Simulation summary

gas-phase abstraction Sc(Me-amd)3 + CH3 → Sc(CH3NC(CH3)NCH2)(Me-amd)2 + CH4, Me-amd: N,N'-dimethylacetamidinate by ωB97X-D3(BJ) -> ΔS‡ (298 K, 1 bar, doublet path, vs. separated reactants) -143.1 J/(mol K), ZPVE term in the enthalpy barrier for the doublet channel with respect to infinitely separated reactants -1.6 kJ/mol
gas-phase proton-transfer reaction MoBr$_4$ + HCl → MoBr$_3$Cl + HBr by ωB97X-D3(BJ) -> ΔS$_{act}$ at 298 K and 1 bar (triplet PES, separated reactants as reference) -128.0 J/(mol K), ΔZPE‡ relative to separated reactants (triplet path) 4.3 kJ/mol
abstraction Al(C$_2$H$_5$)$_3$(g) + CF$_3$(g) → Al(C$_2$H$_4$)(C$_2$H$_5$)$_2$(g) + CHF$_3$(g) by ωB97X-D3(BJ) -> ΔS‡ (298 K, 1 bar, doublet path, vs. separated reactants) -170.7 J/(mol K), ZPVE term in the enthalpy barrier for the doublet channel with respect to infinitely separated reactants -9.5 kJ/mol
gas-phase proton-transfer reaction WCl$_6$ + CH$_3$CH$_2$OH → W(CH$_3$CH$_2$O)Cl$_5$ + HCl by ωB97X-D3(BJ) (ωB97X-V for some structures) -> entropy of the singlet transition state relative to the separated reactants at 298 K and 1 bar -157.0 J/(mol K), zero-point energy of the singlet transition state relative to the separated reactants -8.8 kJ/mol
gas-phase protolysis Sc(Me-amd)Cp2 + CH3OH → Sc(CH3O)Cp2 + HMe-amd, HMe-amd: N,N'-dimethylacetamidine, Me-amd: N,N'-dimethylacetamidinate by ωB97X-D3(BJ) -> entropy of the singlet transition state relative to the separated reactants at 298 K and 1 bar -201.8 J/(mol K), zero-point energy of the singlet transition state relative to the separated reactants 8.6 kJ/mol
gas-phase ligand exchange via proton transfer Ti(CH$_3$)Cl$_3$ + (CH$_3$)$_3$CNH$_2$ → Ti((CH$_3$)$_3$CNH)(CH$_3$)Cl$_2$ + HCl by ωB97X-D3(BJ) -> entropy of the singlet transition state relative to the separated reactants at 298 K and 1 bar -169.3 J/(mol K), zero-point energy of the singlet transition state relative to the separated reactants -12.7 kJ/mol
vapor-phase oxidative addition (OA) step PtCl2(CO) + HBr → PtHBrCl2(CO) by ωB97X-D3(BJ) -> entropy of the singlet transition state relative to the separated reactants at 298 K and 1 bar -145.1 J/(mol K), zero-point energy of the singlet transition state relative to the separated reactants 1.6 kJ/mol
the gas-phase silylation SnCl2 + SiH2Cl2 → Sn(SiHCl2)Cl + HCl by ωB97X-D3(BJ) -> entropy of the singlet transition state relative to the separated reactants at 298 K and 1 bar -156.6 J/(mol K), zero-point energy of the singlet transition state relative to the separated reactants -7.2 kJ/mol
gas-phase proton-transfer reaction In(CH$_3$)$_3$ + PH$_3$ → In(CH$_3$)$_2$(PH$_2$) + CH$_4$ by ωB97X-D3(BJ) -> entropy of the singlet transition state relative to the separated reactants at 298 K and 1 bar -153.8 J/(mol K), zero-point energy of the singlet transition state relative to the separated reactants 0.4 kJ/mol
the gas-phase insertion RhH(CO)4 + SiF2 → Rh(SiHF2)(CO)4 by ωB97X-D3(BJ) -> entropy of the singlet transition state relative to the separated reactants at 298 K and 1 bar -166.5 J/(mol K), zero-point energy of the singlet transition state relative to the separated reactants 4.0 kJ/mol
V(N(CH$_3$)$_2$)4 + CH$_3$ → V(CH$_3$NCH$_2$)(N(CH$_3$)$_2$)3 + CH$_4$ (gas-phase abstraction) by ωB97X-D3(BJ) -> ΔS$_{act}$ at 298 K and 1 bar (triplet PES, separated reactants as reference) -130.3 J/(mol K), ΔZPE‡ relative to separated reactants (triplet path) -1.6 kJ/mol
ligand redistribution Ta(CH$_3$)$_3$I$_2$(g) + Al(CH$_3$)$_3$(g) → Ta(CH$_3$)$_4$I(g) + Al(CH$_3$)$_2$I(g) by ωB97X-D3(BJ) -> entropy of the singlet transition state relative to the separated reactants at 298 K and 1 bar -197.0 J/(mol K), zero-point energy of the singlet transition state relative to the separated reactants 8.6 kJ/mol
gas-phase reaction of Hf(N(CH$_3$)$_2$)4 with SiHCl$_3$ to form Hf(N(CH$_3$)$_2$)3(SiCl$_3$) and HN(CH$_3$)$_2$ by ωB97X-D3(BJ) -> entropy of the singlet transition state relative to the separated reactants at 298 K and 1 bar -178.4 J/(mol K), zero-point energy of the singlet transition state relative to the separated reactants -0.6 kJ/mol
gas-phase protolysis Pt(MeCp)(CH3)F2 + HF → Pt(MeCp)F3 + CH4 by ωB97X-D3(BJ) -> entropy of the singlet transition state relative to the separated reactants at 298 K and 1 bar -143.2 J/(mol K), zero-point energy of the singlet transition state relative to the separated reactants -5.8 kJ/mol
ligand redistribution SiH$_2$I$_2$(g) + SiCl$_4$(g) → SiHClI$_2$(g) + SiHCl$_3$(g) by ωB97X-D3(BJ) -> entropy of the singlet transition state relative to the separated reactants at 298 K and 1 bar -173.1 J/(mol K), zero-point energy of the singlet transition state relative to the separated reactants 4.2 kJ/mol
gas-phase proton-transfer reaction Al(CH$_3$)$_2$Cl + HBr → Al(CH$_3$)$_2$Br + HCl by ωB97X-D3(BJ) -> entropy of the singlet transition state relative to the separated reactants at 298 K and 1 bar -151.8 J/(mol K), zero-point energy of the singlet transition state relative to the separated reactants -0.8 kJ/mol